Ga<sub>2</sub>LaMgNi<sub>2</sub> (P-3m1)
functional: vdW-DF-C09
formation energy: -0.45 eV per atom

MnPd (P4/mmm), +1.5% strain along [001], no Poisson relaxation
functional: PBEsol
net magnetic moment: 0.00 μB per atom

AuSnSb (P3m1)
functional: r2SCAN
volume: 25.0 Å³ per atom

AsAuCa (I4<sub>1</sub>md)
functional: PET-OMAD-S (machine-learned potential)
shear modulus (Hill average): 22.15 GPa
Young's modulus (Hill average): 60.06 GPa
energy relative to the P-6m2 structure: 17.79 meV/atom
Poisson's ratio (Hill average): 0.356
longitudinal speed of sound in a polycrystal: 3.590 km/s
transverse speed of sound in a polycrystal: 1.699 km/s

N<sub>2</sub>TiW (P3m1), uniaxial strain ∥ [1-100]: +1.6%
functional: PBEsol
volume: 11.8 Å³ per atom

Sr2In2Se5 (Ima2)
functional: r2SCAN
lattice constant a: 18.76 Å
lattice constant b: 7.784 Å
lattice constant c: 7.357 Å
density: 4.944 g/cm³
mean distance to the nearest neighbour: 2.724 Å

Ca2HfZr3Ir4 (C222)
functional: LDA
remark: doubtful: it includes the strain energy of another functional's geometry
formation energy: -0.68 eV per atom

S<sub>3</sub>Se<sub>3</sub>Sn<sub>2</sub>Ti (R3), uniaxial strain ∥ [11-20]: +1%
functional: r2SCAN+D3(BJ)
theoretical band gap: 0.27 eV